First-principles data

| compound | case | method | remark | result |
|---|---|---|---|---|
| SiOCH, modeled as methylated amorphous SiO2 with 2.8 Si-CH3 and 1.4 OH per nm² | reaction hexyne → C6H10(CH3)* (in which the surface's Si-C bond parts, with what it took from the surface in brackets; hexyne = 3-hexyne), in-plane cell area 1.45 nm² | ωB97M-V//r2SCAN+rVV10 | not checked against measurements; one patch of a glass that a learned potential made; the slab may have a lower form | reaction energy with the products still adsorbed, referenced to the separated reactants -0.55 eV |
| hydroxylated (0001) surface of hexagonal La2O3 with 10.0 OH groups per nm² | reaction OH* + MeSO3H → O3SMe* + H2O (surface group's replacement), in-plane supercell area 1.20 nm² | ωB97M-V//r2SCAN+rVV10 | not checked against measurements; the product isn't quite the equation's | reaction energy from separated reactants to separated products -1.77 eV; reaction energy from separated reactants to adsorbed products, before desorption -1.83 eV; desorption energy of the gaseous product 0.06 eV |
| dissociation of adsorbed Cp into adsorbed cyclo[CCHCHCHCH] and an adsorbed H atom on Ir(211) | - | RPBE//rev-vdW-DF2 | not checked against measurements | ΔrE for separately adsorbed species 0.51 eV |
| breakdown of SiH2CH3 already adsorbed on copper (111) into CH3* and SiH2* | - | optB88-vdW//rev-vdW-DF2 | not checked against measurements | ΔrE for separately adsorbed species 0.99 eV |
| Mo(NH3)Cl2* dissociation to Mo(NH3)Cl* and Cl* on the Mo/N termination of β-Mo2N(001) | - | RPBE//rev-vdW-DF2 | this method puts whole depositions too far uphill | ΔrE for separately adsorbed species 0.47 eV |
| reaction MoCp(CO)(NO)* → MoCp(CO)* + NO* on Mo(321) | - | optB88-vdW//rev-vdW-DF2 | this method puts whole depositions too far uphill | ΔrE for separately adsorbed species -0.28 eV |
| Ru(C6H6)(a) → Ru(a) + C6H6(a) on the (0001) face of ruthenium | - | r2SCAN+rVV10//rev-vdW-DF2 | this method puts whole depositions too far uphill | ΔrE for separately adsorbed species -0.50 eV |
| TiN(111) with θ(O) = 1 at the next N sites and θ(H) = 1/3 on top of the O | reaction Ru(tmm)(CO)3 → Ru(tmm)(CO)2* + CO (Ru(tmm)(CO)3 = tricarbonyl(trimethylenemethane)ruthenium) at a full inhibitor layer of trimethoxy(propyl)silane (bound by Si(nPr)(OMe)3 + H* → SiC5H13O2* + CH4O; 1.8 per nm²), in-plane cell area 1.62 nm² | r2SCAN+rVV10 | not checked against measurements | reaction energy with the products still adsorbed, referenced to the separated reactants 1.43 eV |